DFT results

| crystal | space group | method | quadrupole coupling size (Ni) [MHz] | highest NQR line (Ni) [MHz] | field gradient Vzz (As) [×10²¹ V/m²] | field gradient's asymmetry (As) | quadrupole coupling size (As) [MHz] | highest NQR line (As) [MHz] |
|---|---|---|---|---|---|---|---|---|
| CrNiAs | Pnma | r²SCAN | 2.98 | 1.57 | 2.16 | 0.51 | 16.2 | 8.45 |